DFT results

DFT (r2SCAN) run on Cl1 O3 Sc1 Sr2 [I4mm] finished: net magnetic moment = 0.00 μB/atom
r²SCAN+rVV10 run on Cu1 Ga1 Si1 Ti1 [Pmmm] finished: net magnetic moment = 0.00 μB/atom
r²SCAN+rVV10 run on cubic antiperovskite Ba₃SbN finished: net magnetic moment = 0.00 μB/atom
DFT-PBEsol run on CaY2Po3 [P-3m1] finished: net magnetic moment = 0.00 μB/atom
HSE06+D3 run on BiSBr [Pnma] finished: net magnetic moment = 0.00 μB/atom
DFT-PBEsol run on Be2 P2 Zn1 [R3m] finished: net magnetic moment = 0.00 μB/atom
r²SCAN+rVV10 run on Br2 F2 Ge1 Zn1 [C2] finished: net magnetic moment = 0.00 μB/atom
DFT (r2SCAN) run on 1T-NbTe2 [P-3m1] finished: net magnetic moment = 0.00 μB/atom